DFT results

Within MS0, C₆H₁₀Cl₄N₄Pt (P1̄, no. 2) (remark: doubtful) is found to have a directional harmonic mean hole mass ⟨1/m_h*⟩⁻¹ of 5.887 m0.